Si(001)-2×1 with adsorbed H on all spectator sites, band of the rock of SiH3 bonded to Ge (2 modes per cell) at the reacting site after the step Si2H6(g) → SiH3* + SiH3* (at the two atoms of one dimer (bare Si and bare Ge)), in-plane cell area of 2.4 nm²
functional: rev-vdW-DF2
remark: the product may have lower forms
intensity-weighted mean harmonic frequency: 485 cm^-1

amorphous SiO2 with 4.1 OH per nm², band of the C-H stretch of CH2 bonded to C and N (the lower in wavenumber of 2 such; one mode per cell) at the reacting site before the step O-H* + O-Hf(NEtMe)3* → (O)2Hf(NEtMe)2* + HNEtMe (earlier: Hf(NEtMe)4 binds at O-H and loses NEtMe as HNEtMe), 1.5 nm² cell
functional: r²SCAN+rVV10
remark: such values missed their lab check in r2SCAN+rVV10; one small patch, and a learned potential made the glass
harmonic wavenumber: 2937 cm^-1
0→1 transition wavenumber (Morse oscillator estimate): 2799 cm^-1
harmonic wavenumber after deuteration (H → D): 2141 cm^-1